Calculated properties

Q: What does r2SCAN+rVV10 give for the band of the O-H stretch of weakly hydrogen-bonded OH bonded to Si (the lower in wavenumber of 2 such; one mode per cell) at the reacting site before the step O-H* + Ir(EtCp)(cod) → O-Ir(cod)* + EtCpH (cod = 1,5-cyclooctadiene) on α-cristobalite SiO2(101) with a single-silanol density of 4.9 nm⁻² (simulation cell of 1.6 nm²) (remark: such values missed their lab check in r2SCAN+rVV10)?
A: The wave number (harmonic) is 3697 cm^-1 and the harmonic wavenumber after deuteration (H → D) is 2693 cm^-1.